Computed values

* NaCuTiSeS2 (Cmcm, orthorhombic): r2SCAN meta-GGA λ_dip (reflectance) 440 nm, reflectivity at the bottom of the spectral dip 20 %
* HfMnGe (I4/mmm, tetragonal): r2SCAN meta-GGA λ_dip (reflectance) 500 nm, reflectivity at the bottom of the spectral dip 40 %
* ZrRuPdIn (F-43m): r2SCAN meta-GGA λ_dip (reflectance) 410 nm, reflectivity at the bottom of the spectral dip 43 %
* LaTiAlGe2 (I-4m2, tetragonal): r2SCAN meta-GGA λ_dip (reflectance) 450 nm, reflectivity at the bottom of the spectral dip 40 %
* MgHfPt2 (Fm-3m, cubic): r2SCAN meta-GGA λ_dip (reflectance) 470 nm, reflectivity at the bottom of the spectral dip 27 %
* Mo5B2As (I4/mcm, tetragonal): r2SCAN meta-GGA λ_dip (reflectance) 400 nm, reflectivity at the bottom of the spectral dip 44 %
* Sc6CSb2 (Fm-3m): r2SCAN meta-GGA λ_dip (reflectance) 520 nm, reflectivity at the bottom of the spectral dip 31 %
* CaAu2Zn6 (P4/mmm, tetragonal): r2SCAN meta-GGA λ_dip (reflectance) 530 nm, reflectivity at the bottom of the spectral dip 62 %